Simulation summary

Crystal  Case  Method  Remark  net areal density of Al atoms added per cycle at 300 °C [atoms/nm²]  net areal density of Cu atoms added per cycle at 300 °C [atoms/nm²]
thermal ALD of CuAl2 on Al/Cu-terminated θ-CuAl2(101) from [CuI]3, then Al(N(CH3)2)3, then H2  doses: 10 Pa for 2 s then 100 Pa for 10 s then 100 Pa for 10 s, with 5 s purges  a mean-field microkinetic model on RPBE//rev-vdW-DF2 (worse than guessing on published processes)  this model missed its lab check; growth may be false or begin too cold, as the functionals may put it too far downhill; growth from the precursor alone may be false; saturation is unsure, as dense layers rebuild the surface; self-limited growth, off the film's composition; the amount may depend on the film's assumed reach  8.7  20